compound  symmetry  system  theory  remark  log10 of the solubility in F atoms per host atom (100 °C)  log10 of the solubility in F atoms per host atom (400 °C)  log10 of the solubility in F atoms per host atom (800 °C)
RuTi intermetallic  #221  F_i center, in 1 bar HF + 1 bar H2, provided no compound precipitates  r²SCAN  not checked against measurements  -49.7  -29.3  -19.8
titanium(IV) carbide (TiC)  #225  F_i center, F kicks out one C and occupies its site, F2 partial pressure of 1 bar, neglecting compound formation  r2SCAN+rVV10 on rescaled r2SCAN geometries  not checked against measurements; beyond the dilute limit, so only a formal value  8.3  3.0  0.6